We ran HSE06 on the (100) surface of KHI2 (I4/mcm) (11.8 Å film) and found that its extent of the slab's atomic coordinates along the surface normal is 10.96 Å and its minimum distance between any two atoms is 1.727 Å.
When the Rb2NiH4 (100) surface (I4/mmm, #139) (14.6 Å film) is calculated with HSE06, the extent of the slab's atomic coordinates along the surface normal is 13.83 Å and the minimum distance between any two atoms is 1.518 Å.
We ran HSE06 on the (010) surface of RbAgH2Br4 (I222) (8.1 Å film) and found that its extent of the slab's atomic coordinates along the surface normal is 7.227 Å and its minimum distance between any two atoms is 1.490 Å.
When the ordered Ta0.25Nb0.75O2 (001) surface (Immm, #71) (7.0 Å film) is calculated with r2SCAN (remark: doubtful: the cell may not be fully relaxed), the extent of the slab's atomic coordinates along the surface normal is 6.914 Å and the minimum distance between any two atoms is 1.847 Å.
We ran PBEsol on the KInH (11-20) surface (R-3m, #166) (7.6 Å film) and found that its extent of the slab's atomic coordinates along the surface normal is 5.188 Å and its minimum distance between any two atoms is 1.908 Å.
When the Cs2NiH4 (100) surface (I4/mmm, #139) (9.1 Å film) is calculated with HSE06, the extent of the slab's atomic coordinates along the surface normal is 8.126 Å and the minimum distance between any two atoms is 1.520 Å.
We ran PBEsol on the ScCoH3 (100) surface (Cmcm, #63) (5.2 Å film) and found that its extent of the slab's atomic coordinates along the surface normal is 3.959 Å and its minimum distance between any two atoms is 1.572 Å.
We ran HSE06 on the ScSH (11-20) surface (P-6m2, #187) (3.5 Å film) and found that its extent of the slab's atomic coordinates along the surface normal is 2.474 Å and its minimum distance between any two atoms is 1.959 Å.
We ran PBEsol on the (11-20) surface of CsHSe (R3m) (14.0 Å film) and found that its extent of the slab's atomic coordinates along the surface normal is 12.03 Å and its minimum distance between any two atoms is 1.484 Å.
We ran HSE06 on the (010) surface plane of tsumgallite (HGaO2) (4.5 Å film) and found that its extent of the slab's atomic coordinates along the surface normal is 5.375 Å and its minimum distance between any two atoms is 0.970 Å.
We ran HSE06 on the (100) surface of Cs3H2F (I4/mmm) (8.7 Å film) and found that its extent of the slab's atomic coordinates along the surface normal is 6.668 Å and its minimum distance between any two atoms is 2.888 Å.
We ran HSE06 on the Rb2MgHF3 (100) surface (Immm, #71) (10.1 Å film) and found that its extent of the slab's atomic coordinates along the surface normal is 8.323 Å and its minimum distance between any two atoms is 1.918 Å.
When the AcOH (110) surface (F-43m, #216) (6.2 Å film) is calculated with HSE06, the extent of the slab's atomic coordinates along the surface normal is 4.698 Å and the minimum distance between any two atoms is 2.398 Å.
We ran r2SCAN on the PtNi2Si3 (11-20) surface (R3m, #160) (5.6 Å film) (remark: doubtful: the cells may differ in a second way, such as a distortion that only some of them made, so their differences needn't come from the stated change) and found that its extent of the slab's atomic coordinates along the surface normal is 3.782 Å.
When the (100) surface of Sr2NiH5 (I4mm) (7.8 Å film) is calculated with r2SCAN, the extent of the slab's atomic coordinates along the surface normal is 7.160 Å and the minimum distance between any two atoms is 1.559 Å.
When the TiTa (100) surface (Cmmm, #65) (6.9 Å film) is calculated with r2SCAN (remark: doubtful: the cells may differ in a second way, such as a distortion that only some of them made, so their differences needn't come from the stated change), the extent of the slab's atomic coordinates along the surface normal is 4.600 Å.